According to r²SCAN+U, LuCuO$_3$ [Pnma] has an α$_V$/3 (r2SCAN+U, full QHA, 300 K) of 9.3 10⁻⁶/K, an absolute ratio of negative- to positive-Grüneisen mode contributions to thermal expansion at 300 K, calculated with r²SCAN+U of 0.00 %, a lowest principal coefficient of thermal expansion at 300 K from r2SCAN+U of 3.4 10⁻⁶/K and a maximum directional thermal expansion coefficient at 300 K (r2SCAN+U) of 12.2 10⁻⁶/K.